mBEEF predicts that tetragonal Ga2BiSb [P-4m2, no. 115] (remark: doubtful: the cell isn't fully relaxed) has an enthalpy of mixing ΔH_mix from the F-43m end members GaSb and GaBi of 4.202 meV atom⁻¹.
DD-RSH-CAM gives zinc-blende MgSe [F-43m, no. 216] ((111) biaxial strain, ε = +1.2%) a calculated band gap of 4.12 eV. In the lab, unstrained MgSe (zinc blende, F-43m) shows a band gap of 4.05 eV (300 K).
HSE06 gives tetragonal Sc2RuPd [P4/mmm, no. 123] a calculated band gap of 0.00 eV.
BLYP gives WPt2 [Immm] a calculated band gap of 0.00 eV.
GFN1-xTB (tight binding) predicts that rhombohedral B4PAs2Sb [R3m, no. 160] ((11-20) biaxial strain, ε = +0.5%) has a V/N of 13.7 A^3/atom.
rVV10 predicts that trigonal Mo4S3SeTe4 [P3m1, no. 156] has a bulk modulus of 48 GPa.
PBEsol gives tetragonal CaLaZn [I4mm, no. 107] a single-crystal elastic constant C13 of 23.60 GPa, a single-crystal elastic constant C33 of 48.82 GPa, a single-crystal elastic constant C44 of 24.28 GPa, an unscreened plasma energy averaged over polarisation directions of 2.816 eV, a free-carrier plasma energy in the ab plane of 3.390 eV and a ħω_p,c of 0.892 eV.
PBEsol predicts that hexagonal ZnRuAs [P-62m, no. 189] has a min. optical phonon freq. at Γ (imag. as negative) of 71.05 cm^-1.
LDA gives tetragonal CsRbLi2S2 [P4mm, no. 99] an average electron effective mass of 0.60 m_0.
SevenNet-l3i5 (machine-learned potential) predicts that tetragonal AuAlSe2 [I-42d, no. 122] has a min. optical phonon freq. at Γ (imag. as negative) of -35.48 cm^-1.
PBEsol predicts that monoclinic AgMgInS3 [Cm, no. 8] (remark: without LO-TO splitting) has a highest-frequency Γ mode without LO–TO splitting of 361 cm^-1.
rVV10 predicts that monoclinic Pd2Se2IBr3 [Pm, no. 6] has a V/N of 26.2 A^3/atom.
r²SCAN gives In3Ga5As8 [P3m1] a calculated smallest valence-to-conduction band gap at the same k-point of 0.230 eV.
HSE06 predicts that Ta3NbAs4P4 [P1] has an enthalpy of mixing ΔH_mix from the C2/m end members NbAsP and TaAsP of -0.485 meV atom⁻¹.
Tersoff (force field) gives monoclinic ordered Ge0.125Si0.875 [Cm, no. 8] ((001) biaxial strain, ε = -0.8%) (remark: without LO-TO splitting) a highest-frequency Γ mode without LO–TO splitting of 538 cm^-1.
HSE06 predicts that trigonal Ta6CN2 [P312, no. 149] has a V/N of 13.3 A^3/atom.
PET-OMat-S (machine-learned potential) gives tetragonal Ti3Cu4 [I4/mmm, no. 139] ((001) biaxial strain, ε = +1%) an energy difference ΔE with respect to the unstrained lattice of 1.825 meV atom⁻¹ and a mean in-plane stress σ_∥ (positive = tensile) of 2.046 GPa.
PBEsol gives Rb2K3NaO2Te [Pmm2] (remark: without LO-TO splitting) a highest-frequency Γ mode without LO–TO splitting of 413 cm^-1.
MS-B86bl gives hexagonal Ti4AuSnC2 [P-6m2, no. 187] a ΔH_f of -0.75 eV/atom.
HSE06 predicts that tetragonal Ta2Ru [P4/mmm, no. 123] has a V/N of 16.4 A^3/atom.
r²SCAN gives TiPtZn [Cmcm] an average DOS within approximately ±0.2 eV of the Fermi level of 0.435 states/eV per atom, an unscreened plasma energy averaged over polarisation directions of 3.244 eV and a product of resistivity and electron mean free path, averaged over directions of 19.41 10⁻¹⁶ Ω m².
rVV10 predicts that SiGe3S8 [P1] has a V/N of 24.2 A^3/atom.
r²SCAN predicts that orthorhombic ZrW3B4 [Pmm2, no. 25] has a V/N of 11.0 A^3/atom.
HSE06 gives tetragonal MoIr2Al [P4/mmm, no. 123] (remark: without LO-TO splitting) a highest-frequency Γ mode without LO–TO splitting of 385 cm^-1.